compound; symmetry; functional; result
hexagonal BMg2N3Zn; P6_3/mmc; DFT (r2SCAN); V/N 12.1 Å³/atom
ScZnAlO4; R3m; MACE-MPA-0 (machine-learned potential); bulk modulus 171 GPa